Task: estimate the r2SCAN on r2SCAN+rVV10 geometries result for a surface Ru atom (bonded to 9 Ru, and to Cl of the adsorbate; 1.2 Å below the adsorbate-free surface's top heavy atom; one of 2 alike) beside intact adsorbed WCl5 on O-precovered Ru(0001) (0.25 ML, hcp sites, 2×2) (areal coverage of 0.99 per square nanometer).
Answer: initial-state Bader charge of Ru (no core hole) 0.11 e and Q_Bader of Ru (final state, incl. core-hole charge) -0.19 e

Task: estimate the r²SCAN result for interstitially incorporated Ru in amorphous MgAl2O4 (q = +4, ensemble mean over amorphous models, lowest-energy site in each) (remark: a learned potential made the glass).
Answer: q_Bader(Ru) 1.76 e and total magnetization 1 μB

Q: What does r²SCAN give for interstitially incorporated Ru in amorphous Y2O3 (q = +2, ensemble mean over amorphous models, lowest-energy site in each) (remark: a learned potential made the glass)?
A: The q_Bader(Ru) is 0.95 e and the total magnetization is 2 μB.

Task: estimate the r2SCAN on r2SCAN+rVV10 geometries result for a Ru atom (in a molecule with no bond to the surface; bonded to 10 C) of intact adsorbed RuCp2 on a-Al2O3 functionalized with OH at 7.2 groups/nm² (areal coverage of 0.90 per square nanometer) (remark: one small patch, and a learned potential made the glass; the surface is metastable, as it has a lower form).
Answer: initial-state Bader charge of Ru (no core hole) 0.60 e, Q_Bader of Ru (final state, incl. core-hole charge) 0.39 e and number of electrons gained by the adsorbate on core-hole formation from Bader analysis, which overestimates the charge transfer 0.06